Calculated properties

Within HSE06 on r²SCAN geometries, an O atom (bonded to 1 In, 1 Ga and 2 Zn; 3.30 Å from the defect) at an O vacancy (charge 0; the missing O was bonded to 1 In, 2 Ga and 1 Zn; nearest metals Ga at 1.6 Å, In at 2.1 Å, Ga at 2.2 Å, Zn at 2.5 Å and Ga at 2.9 Å) in amorphous InGaZnO4 of low density (4.75 g/cm³) (remark: such values missed their lab check; a learned potential made the glass) is found to have a quadrupole coupling C_Q of ¹⁷O of 2.56 MHz.